Crystal & Symmetry & Case & Theory & Remark & Formation energy [eV] \\
\hline
Co7Ni2 & P-31m & neutral Co vacancy (next to 6 Co and 6 Ni), 27-atom cell, Ni-rich & hybrid DFT (HSE06) & doubtful: it includes the strain energy of another functional's geometry & 1.2 \\